## amorphous HfO<sub>2</sub> at 6.7 OH per nm² with surface O-MoO<sub>2</sub>Br* formed via O-H* + MoO<sub>2</sub>Br<sub>2</sub> → O-MoO<sub>2</sub>Br* + HBr, H2 adsorbed, 1.19 nm² surface unit cell
optB88-vdW//r2SCAN+rVV10 results
remark: not checked against measurements; one patch of a glass that a learned potential made
molecular adsorption energy, E(surface + molecule) − E(surface) − E(molecule): -0.15 eV